Calculated properties

Hf3IrAl3Si2(10-10) surface [P-62m], 11.3 Å film
functional: r2SCAN meta-GGA
surface energy γ: 1.57 J m-2

purpurite (MnPO4), titanium-on-manganese substitution (Ti_Mn), 25% Ti
functional: HSE06 hybrid DFT
remark: not the ground state
net magnetic moment of the simulation cell (spin only): 13 Bohr magnetons
maximum atom-resolved spin moment: 4.550 Bohr magnetons